Simulation summary

Tb4Ga13 in Im-3m, #229 by r²SCAN -> E_f -0.5 eV/atom
Cs2Al4SiP6 in P-4m2, #115 by r²SCAN -> E_f -0.5 eV/atom
ThB2O5 in Pmn2_1, #31 by HSE06 -> E_f -3.0 eV/atom
NaLiMgSiTe4 in P2_1/m, #11 by HSE06 -> E_f -0.6 eV/atom
HfGe in Pnma, #62 by r²SCAN -> E_f -0.7 eV/atom
La23TcO25(O2)11F in Pm by r²SCAN -> E_f -3.0 eV/atom
LiNbO2 in P-6m2 by r²SCAN -> E_f -2.6 eV/atom
Na8La10N2S17 in Cm, #8 by r²SCAN -> E_f -2.1 eV/atom
Ta4Fe3 in P6/mmm, #191 by r²SCAN -> E_f -0.1 eV/atom
Ti5N6 in P-4m2, #115 by r²SCAN -> E_f -1.7 eV/atom
HfTaB4 in Immm, #71 by r²SCAN -> E_f -0.9 eV/atom
Zr6Ge2Si in P-62m by r²SCAN -> E_f -0.8 eV/atom
AlTa52Se27 in I4, #79 by r²SCAN+D4 -> E_f -0.5 eV/atom
Zr3Mo2N6 in P-6m2 by r²SCAN -> E_f -1.1 eV/atom
Hf2Zr3TaC3N3 in P2/m, #10 by GGA-PBEsol -> E_f -1.4 eV/atom
NaBa8Sr6Gd(O2)16 in P1 by r²SCAN -> E_f -2.0 eV/atom
Hf2Sn3O10 in Pmn2_1, #31 by HSE06 -> E_f -2.5 eV/atom
Nb8Si11As5 in P4mm by r²SCAN -> E_f -0.6 eV/atom
K3Ga7Ge3 in P4/nmm, #129 by r²SCAN+rVV10 -> E_f -0.2 eV/atom
chalcopyrite CuFeS2 by r²SCAN -> E_f -0.5 eV/atom [observed: formation enthalpy = -190.4 kJ/mol (tetragonal, 298 K)]
Ba7Ta6O21 in R-3m, #166 by r²SCAN -> E_f -3.3 eV/atom
CaMgTeSe in P2_1/m, #11 by r²SCAN+rVV10 -> E_f -1.6 eV/atom
Na2CaAl2SiO4(PO4)2 in Cc, #9 by r²SCAN -> E_f -2.9 eV/atom
LiCd5InS7 in Pm, #6 by HSEsol -> E_f -0.8 eV/atom